F adatom on a bare Ag(111) slab, surface coverage 0.87 /nm²; vdW-DF2; length of the shortest adsorbate-to-surface F-Ag bond: 2.36 Å